{"formula": "orthorhombic BaS3V", "case": "(010)-oriented surface, 22.8 Å film", "xc": "HSEsol", "net moment [μB per atom]": 0.2}
{"formula": "orthorhombic CaNi2O5", "sg": "Pmmn", "case": "(100)-oriented surface, 3.6 Å film", "xc": "vdW-DF2", "net moment [μB per atom]": 0.2}
{"formula": "tetragonal In4MnRh5", "sg": "P4/mmm", "case": "(110)-oriented surface, 8.9 Å film", "xc": "HSE03", "net moment [μB per atom]": 0.5}
{"formula": "hexagonal CdEuSn", "sg": "P63mc", "case": "(10-10)-oriented surface, 16.9 Å film", "xc": "HSE06", "net moment [μB per atom]": 2.4}
{"formula": "cubic Al4CoRu7Ta4", "sg": "P-43m", "xc": "PBEsol", "net moment [μB per atom]": 0.1}
{"formula": "rhombohedral Co3Fe", "sg": "R-3m", "case": "(11-20)-oriented surface, 3.7 Å film", "xc": "HISS", "net moment [μB per atom]": 2.2}
{"formula": "orthorhombic Au2CoMn2NNi3", "sg": "Fmm2", "xc": "optB88-vdW", "net moment [μB per atom]": 0.9}
{"formula": "tetragonal Co2CuOPd", "sg": "P4/mmm", "xc": "LDA (VWN)", "net moment [μB per atom]": 0.5}
{"formula": "LiVSi2O6", "sg": "C2/c", "case": "(110) surface, 12.5 Å film", "xc": "HSE06", "net moment [μB per atom]": 0.2}
{"formula": "CuFePd2", "case": "(100)-oriented slab, about 8 Å thick ({110} on the underlying tetragonal axes)", "xc": "r2SCAN", "net moment [μB per atom]": 1.0}
{"formula": "monoclinic MnNi", "sg": "P2/m", "xc": "HSEsol", "net moment [μB per atom]": 2.2}
{"formula": "Rh3Ru", "case": "(100)-oriented slab, about 8 Å thick, with Co for the outermost Ru", "xc": "r2SCAN", "net moment [μB per atom]": 0.5}
{"formula": "Co5Ru2", "case": "(0001)-oriented slab, about 14 Å thick ({111} on the underlying cubic axes)", "xc": "LDA", "net moment [μB per atom]": 1.0}
{"formula": "LiFePb2O6", "case": "(010) film, about 8 Å thick (on the ordered crystal's own axes), with Zr for the outermost Pb", "xc": "PBEsol", "net moment [μB per atom]": 0.3}
{"formula": "hexagonal LaNi4Sc", "sg": "P6/mmm", "xc": "BEEF-vdW", "net moment [μB per atom]": 0.0}
{"formula": "IrCoNiAl3", "sg": "Amm2", "xc": "HSE06", "net moment [μB per atom]": 0.2}